{"compound": "Zn6S5Se", "space_group": "No. 8", "system": "Cl at the S position (site 3 of 5), site fraction 1/15", "method": "DFT-HSE06", "calculated widest gap in the density of states around E_F [eV]": 2.219, "calculated highest occupied to lowest unoccupied eigenvalue gap [eV]": 0.000}